Computed values

compound	symmetry	theory	calculated Eg^SOC [eV]	observed
AlCm3TiS7	P63	DFT (r2SCAN)	0.23	-
MgNb4Pt5	P4/mmm	DFT (r2SCAN)	0.00	-
Rh2SnBi	P-6m2	DFT (r2SCAN)	0.00	-
La3InSe2	Immm	hybrid DFT (HSE06)	0.00	-
Y5GaBi2	Pnma	r²SCAN+rVV10	0.00	-
LaMgRhSn2	P4/nmm	DFT (r2SCAN)	0.00	-
BaSrMg2Sn2	P-3m1	hybrid DFT (HSE06)	0.00	-
CrNb2Te2Se4	P1	r²SCAN+rVV10	0.00	-
RhPtZn6	Fmmm	DFT (r2SCAN)	0.00	-
β-Ta	P42/mnm	DFT (r2SCAN)	0.00	Ta (Im-3m): band gap 0 eV (a metal, no gap)
Mg3Ru2PdSn3	P-62m	DFT (r2SCAN)	0.00	-
Zr3Te4	P63/m	hybrid DFT (HSE06)	0.00	-
Nb2NiTe5	Cmcm	hybrid DFT (HSE06)	0.00	-
Sr2GaBiAs	P21/m	hybrid DFT (HSE06)	0.00	-
Ca2Pd5Au5	Pmmm	DFT (r2SCAN)	0.00	-
RhPtCuIn	F-43m	DFT (r2SCAN)	0.00	-
Hf2MoZn	P4/mmm	DFT (r2SCAN)	0.00	-
Hf6Rh7Al16	Fm-3m	DFT (r2SCAN)	0.00	-
Sc5Ga2Te	I4/mcm	DFT (r2SCAN)	0.00	-
Sc4NIBr4	C2/m	hybrid DFT (HSE06)	0.00	-
Hf6Si2P	P-62m	DFT (r2SCAN)	0.00	-
Y2Au2Si3	Cmcm	DFT (r2SCAN)	0.00	-
CsHg2Np3Cl12	C2/m	r²SCAN+U	0.00	-
La2Au3Ge5	Ibam	DFT (r2SCAN)	0.00	-